Simulation summary

[r2SCAN ΔSCF on r2SCAN+rVV10 geometries] F-covered AlN(0001) (3 F per 4 topmost Al), Hf atom (bonded to 4 Cl, and to 2 F of the surface) of intact adsorbed HfCl4, coverage 1.00 × 10¹⁴ cm⁻² (remark: its lab check passed, but had no case like this; the slab has an unscreened polarization field; the slab's own field lowers the top's lines by roughly 0.55 eV against the substrate's; its calibration, in a metal, may not carry over; a bond of the surface opens; less sure for a transition metal in a compound): Hf 4f7/2 XPS binding energy referred to the vacuum level of the surface before adsorption and calibrated to a single measured peak = 23.98 eV
[HSE06 ΔSCF on r2SCAN+rVV10 geometries] α-cristobalite SiO2(101) with 4.9 Q³ silanols/nm², Hf atom (in C6H21HfN3O4Ta; bonded to 3 N and O) of the adsorbed product of the step Ta-O-H* + Hf(NMe2)4 → Ta-O-Hf(NMe2)3* + HNMe2 (earlier: TaCl5 binds at O-H and loses Cl as HCl, then H2O replaces the grafted group's Cl with OH, releasing HCl (four times)), coverage 0.61 × 10¹⁴ cm⁻² (remark: its lab check passed, but had no case like this; its calibration, in a metal, may not carry over; the product may have lower forms; less sure for a transition metal in a compound): Hf 4f7/2 XPS binding energy referred to the vacuum level of the surface before adsorption and calibrated to a single measured peak = 20.63 eV
[r2SCAN ΔSCF on r2SCAN+rVV10 geometries] bare α-Al2O3(0001), Hf atom (in Cl2Hf; bonded to 2 Cl, and to 4 O of the surface) of the adsorbed product of the step HfCl3* → HfCl2* + Cl* (earlier: HfCl4 dissociates at its bond to Cl), coverage 0.73 per nm² (remark: its lab check passed, but had no case like this; its calibration, in a metal, may not carry over; the product may have lower forms; less sure for a transition metal in a compound): Hf 4f7/2 XPS binding energy referred to the vacuum level of the surface before adsorption and calibrated to a single measured peak = 22.56 eV
[PBEsol ΔSCF on r2SCAN+rVV10 geometries] OH-terminated m-HfO2(-111) (terminal OH: 2.3 nm⁻², bridging OH: 2.3 nm⁻²), surface Hf atom (bonded to 6 O, and to N of the adsorbate; 1.8 Å below the adsorbate-free surface's top heavy atom) beside intact adsorbed HNMe2, coverage 0.76 × 10¹⁴ cm⁻² (remark: its lab check passed, but had no case like this; its calibration, in a metal, may not carry over; less sure for a transition metal in a compound): Hf 4f7/2 XPS binding energy referred to the vacuum level of the surface before adsorption and calibrated to a single measured peak = 21.09 eV
[PBEsol ΔSCF on r2SCAN+rVV10 geometries] Mo(110) (clean surface), Hf atom (bonded to 4 Cl, and to 4 Mo of the surface) of intact adsorbed HfCl4, coverage 0.89 × 10¹⁴ cm⁻² (remark: its lab check passed, but had no case like this; its calibration, in a metal, may not carry over; less sure for a transition metal in a compound): Hf 4f7/2 core-level binding energy (CLBE, Fermi-level reference, aligned to one measured peak) = 15.07 eV
[PBEsol ΔSCF on r2SCAN+rVV10 geometries] H-terminated Si(100)-(2×1) (one H per dimer atom), Hf atom (bonded to 4 Cl and H) of intact adsorbed HfCl4, coverage 0.85 × 10¹⁴ cm⁻² (remark: its lab check passed, but had no case like this; its calibration, in a metal, may not carry over; less sure, as electrons probably drifted into a level that the hole pulls down; less sure for a transition metal in a compound): Hf 4f7/2 XPS binding energy referred to the vacuum level of the surface before adsorption and calibrated to a single measured peak = 22.04 eV
[r2SCAN ΔSCF on r2SCAN+rVV10 geometries] beta-Si3N4 (0001) (clean surface), Hf atom (in C9H24HfN3; bonded to 3 N, H and 2 C, and to N of the surface) of the adsorbed product of the step Hf(NEtMe)4 → Hf(NEtMe)3* + NEtMe*, coverage 0.67 × 10¹⁴ cm⁻² (remark: its lab check passed, but had no case like this; the surface is metastable, as it has a lower form; its calibration, in a metal, may not carry over; the product may have lower forms; less sure, as electrons probably drifted into a level that the hole pulls down; less sure for a transition metal in a compound): Hf 4f7/2 XPS binding energy referred to the vacuum level of the surface before adsorption and calibrated to a single measured peak = 22.74 eV
[HSE06 ΔSCF on r2SCAN+rVV10 geometries] gaseous methoxo(methyl)bis(methylcyclopentadienyl)hafnium (Hf(MeCp)2Me(OMe)), Hf atom (bonded to O and 11 C), molecule in vacuo (remark: its lab check passed, but lacked some of these elements; its calibration, in a metal, may not carry over; less sure for a transition metal in a compound): Hf 4f7/2 XPS binding energy on the vacuum scale with single-line experimental calibration = 20.69 eV